| Compound | Symmetry | System | Method | Remark | Surface energy γ [J/m^2] |
|---|---|---|---|---|---|
| cubic Sc2FeRh(210) surface | Fm-3m | - | r2SCAN | - | 1.64 |
| rhombohedral ZrTa2N2(01-15) surface | R-3m | - | PBEsol | - | 1.92 |
| cubic Sc3Ti5Ni8(221) surface | Pm-3m | without spin polarization | r2SCAN | - | 1.78 |
| trigonal Mg2VO3(10-13) surface | P-3m1 | - | r2SCAN+U | may be polar | 1.60 |
| Ca8CoBi3N3 | P4/mmm | (201) surface | r2SCAN+rVV10 | - | 1.05 |
| Ba2ZnUO6 | Fm-3m | (100) surface | r2SCAN | - | 0.96 |
| SnGeTe2 | Pm | (110) surface | r2SCAN+rVV10 | - | 0.32 |
| tetragonal MnCo8(110) surface | I4/mmm | - | r2SCAN | - | 2.33 |
| tetragonal Fe2AlGe(213) surface | I4/mmm | - | r2SCAN | - | 1.15 |
| rhombohedral Pd3S2(11-23) surface | R32 | - | r2SCAN | - | 0.74 |
| hauerite (manganese disulphide) | - | (210) surface plane | r2SCAN+rVV10 | may be polar | 0.72 |
| triclinic AuRe3Se4(213) surface | P-1 | - | r2SCAN+rVV10 | - | 0.57 |
| trigonal MgScZrN3(01-12) surface | P3m1 | - | r2SCAN | - | 1.32 |
| tetragonal Fe6CoRh2(109) surface | I4/mmm | - | r2SCAN | - | 2.42 |
| orthorhombic Pd2Se(111) surface | Pnma | - | r2SCAN | - | 0.51 |
| hexagonal MnFeAl(10-12) surface | P63/mmc | - | r2SCAN | - | 1.85 |
| Li3LaAs2 | P63mc | (21-30) surface | r2SCAN | perhaps lowered by a distortion | 0.74 |
| hexagonal ScBeCF(10-11) surface | P63mc | - | r2SCAN | may be polar | 1.71 |
| hexagonal HfNbMn3Ga(10-12) surface | P63mc | - | r2SCAN | - | 2.26 |
| hexagonal Mn6PtSi(10-10) surface | P-6m2 | - | r2SCAN | - | 1.56 |
| tetragonal Er2Y2Fe2NiCuC4(001) surface | P-4m2 | - | r2SCAN | - | 2.10 |
| rhombohedral PdTe6O13(01-12) surface | R-3 | - | r2SCAN+rVV10 | - | 0.65 |
| hexagonal Ti4CdB6(0001) surface | P-6m2 | - | r2SCAN | - | 1.62 |
| Ag2BeSiO4 | I-4 | (100) surface | r2SCAN | - | 0.89 |
| orthorhombic K3AsTeS3(111) surface | Pnma | - | r2SCAN | perhaps lowered by a distortion | 0.21 |
| triclinic Sr3Ca3Ti2Ge4O18(010) surface | P1 | - | r2SCAN | - | 1.24 |
| tetragonal TiMoCo2Ge2(100) surface | P-4m2 | without spin polarization | r2SCAN+rVV10 | may be polar | 2.88 |
| tetragonal magnesium telluride (MgTe) | P42/mmc | (210) surface plane | r2SCAN+rVV10 | may be polar | 0.45 |
| cubic Fe3IrO6(110) surface | Ia-3 | - | r2SCAN | - | 1.46 |
| orthorhombic MgZnSe2(110) surface | Pna21 | - | r2SCAN | - | 0.42 |
| orthorhombic TlCu3Ti2S5(001) surface | Cmcm | - | r2SCAN | - | 0.40 |
| triclinic Cs12TiPb5Sn3S4(001) surface | P1 | - | r2SCAN+rVV10 | - | 0.14 |